Computed values

formula	symmetry	functional	result
Pt$_2$MgSc$_3$	Pmc2$_1$	r2SCAN	ε$_2$^inter(0.5 eV) 83; ε$_2$^inter(0.75 eV) 44; ε$_2$^inter(1 eV) 34; ε$_2$^inter(1.25 eV) 21; ε$_2$^inter(1.5 eV) 20; ε$_2$^inter(2 eV) 15
rhombohedral TlCO₃	R3̄	r2SCAN	mean Tl Bader volume 23.7 Å^3; mean C Bader volume 3.4 Å^3; mean O Bader volume 15.1 Å^3
C$_{14}$H$_{13}$CuN$_2$O$_6$P	P-1	r²SCAN+rVV10	minimum hydrogen–oxygen bond distance d$_{min}$ 0.97 Å; minimum hydrogen–carbon bond distance d$_{min}$ 1.08 Å; minimum carbon–oxygen bond distance d$_{min}$ 1.26 Å; minimum nitrogen–carbon bond distance d$_{min}$ 1.32 Å; nearest-neighbour spacing d(C–C) 1.36 Å; minimum phosphorus–oxygen bond distance d$_{min}$ 1.51 Å
NiYSrO$_4$	I4mm	r²SCAN+U	hyperbolic window width 0.22 eV; average interband ε₂ between 800 and 2500 nm 4.2
CuRuLa$_4$	C2/c	r2SCAN	N(E$_F$) 1.08 per eV per atom
Au$_5$AgY$_6$	Cmmm	r2SCAN	minimum yttrium–gold bond distance d$_{min}$ 3.03 Å; minimum yttrium–silver bond distance d$_{min}$ 3.12 Å
C$_7$H$_9$N$_2$NaO$_6$	P-1	r²SCAN+rVV10	electron effective mass parallel to the layers 38 m₀; electron DOS effective mass 20 m₀; effective density of states for electrons at T = 300 K 2.2e+21 cm⁻³; energy offset of the second conduction band from the first 0.09 eV; hole mass 5.0 m₀; hole effective mass parallel to the layers 3.4 m₀
Sc5Zn2Sb	I4/mcm	r2SCAN	DOS at E$_F$ with SOC 0.70 per eV per atom
C$_{12}$H$_{11}$N$_3$O$_3$	P-1	r²SCAN+rVV10	electron DOS effective mass 6.4 m₀; effective density of states for electrons at T = 300 K 4e+20 cm⁻³; energy offset of the second conduction band from the first 0.15 eV; hole mass 2.8 m₀; hole density-of-states effective mass 4.1 m₀; valence band effective density of states N$_v$ at 300 K 2.1e+20 cm⁻³
SnAu$_2$P$_2$	Cmcm	r2SCAN	V$_{zz}$(Sn) 5.99 ×10²¹ V/m²; EFG asymmetry parameter η at the Sn site 0.69; V$_{zz}$(P) -5.81 ×10²¹ V/m²; EFG asymmetry parameter η at the P site 0.43
Cs$_2$ZrB$_2$O$_6$	R-3m	r²SCAN+rVV10	second-order elastic constant C$_{11}$ 216 GPa; second-order elastic constant C$_{12}$ 67.6 GPa; second-order elastic constant C$_{13}$ 32.0 GPa; second-order elastic constant C$_{33}$ 37.7 GPa; second-order elastic constant C$_{44}$ 23.8 GPa; second-order elastic constant C$_{14}$ -7.3 GPa
YSn2Te4	Cmcm	r²SCAN+rVV10	formation energy from the elements -0.68 eV per atom
C$_{12}$H$_{14}$N$_4$NiO$_6$	P-1	r²SCAN+rVV10	band gap pressure coefficient -77.6 meV/GPa; calculated ∂E$_g$/∂(ln V) 1.13 eV; calculated change in the smallest direct energy gap per unit volumetric strain 0.88 eV; volume scaling exponent of the magnetic moment -0.01; inverse volume compressibility 14.6 GPa
Zr$_4$AsTe$_5$	C2/m	r²SCAN+rVV10	bulk modulus B 58 GPa
BaZrO3	R-3	r2SCAN	mean Ba Bader volume 23.9 Å^3; mean Zr Bader volume 10.5 Å^3; mean O Bader volume 15.8 Å^3
NbAgCs$_2$Se$_4$	Fddd	r²SCAN+rVV10	bulk modulus B 18 GPa